When vacancy-mediated chromium diffusion in molybdenum hemicarbide (Pbcn, #60) (replacing molybdenum, paired with a molybdenum vacancy, with a < c < b) is calculated with optB86b-vdW on r2SCAN geometries, the μ(Cr) in the lowest-energy state is 0.24 μB.
When chromium interstitial migration in moly disilicide (I4/mmm, #139) is calculated with r²SCAN, the Cr magnetic moment at the saddle point is 0.94 μB, the V_rel (saddle point) is 21.0 Å³, the shortest Cr-Si interatomic distance at the saddle point is 2.04 Å and the shortest Cr-Mo interatomic distance at the saddle point is 2.40 Å.